Simulation summary

| crystal | symmetry | system | method | remark | result |
|---|---|---|---|---|---|
| amorphous SiO$_{2}$ surface model (OH coverage = 4.1 nm⁻²) | - | gain peak (mostly the C-C stretch of CH3 bonded to C) in the infrared difference spectrum (after less before, reacting groups only, field normal to the surface, 20 cm-1 line width) of the step O-H* + Hf(NEtMe)4 → O-Hf(NEtMe)3* + HNEtMe, A$_{cell}$ = 1.5 nm² | r2SCAN+rVV10 | such values missed their lab check in r2SCAN+rVV10; one small patch, and a learned potential made the glass; the product may have lower forms | harmonic wavenumber 1044 cm-1 |
| H-terminated Si(001)-(2×1) | - | band of the rock of SiH2 bonded to two Si (the higher in wavenumber of 2 such; one mode per cell) at the reacting site before the step H* + H* → H2(g) (with one atom from each of two neighbouring top atoms that aren't dimerised (SiH-H and SiH-H); each site atom also has an outer H), A$_{cell}$ = 2.4 nm² | rev-vdW-DF2 | less sure, as it couples to atoms that were held | harmonic wavenumber 413 cm-1 |
| OH-terminated α-Al$_{2}$O$_{3}$(0001) with 15.3 bridging OH nm⁻² | - | band of the bend of OH bonded to two Al and Mo (mixed with the bend of OH bonded to two Al; the 4th highest in wavenumber of 4 such; one mode per cell) at the reacting site after the step O-H* + MoOCl4 → O-MoOCl3* + HCl, A$_{cell}$ = 1.4 nm² | DFT (PBEsol) | such values missed their lab check in r2SCAN+rVV10; the product may have lower forms; less sure, as it couples to atoms that were held | harmonic wavenumber 794 cm-1 |
| 4H-SiC | P63mc | Cl on C's site next to interstitial O, 4H polytype, charge -1, Cs symmetry, local vibrational mode: the only one found about its light atoms | RPBE at r2SCAN's lattice | further local modes may be missing | harmonic wavenumber 1021 cm-1 |
| amorphous Si3N4 with 4.3 NH2 and 4.3 NH per nm² | - | band of the Si-N stretch of NH2 bonded to Si (mixed with the motion of the slab's own bonds; wag of NH2 bonded to Si; 6 modes per cell), 1.2 nm² cell | DFT (PBEsol) | such values missed their lab check in r2SCAN+rVV10; one small patch, and a learned potential made the glass | harmonic wavenumber (intensity-weighted mean) 790 cm-1 |
| OH-covered monoclinic HfO$_{2}$(-111) (2.3 terminal OH nm⁻², 2.3 bridging OH nm⁻²) | - | band of the torsion of OH bonded to Hf (one mode per cell) at the reacting site before the step O-H* + ZnEt2 → O-ZnEt* + C2H6, A$_{cell}$ = 1.3 nm² | rev-vdW-DF2 | such values missed their lab check in r2SCAN+rVV10 | harmonic wavenumber 528 cm-1 |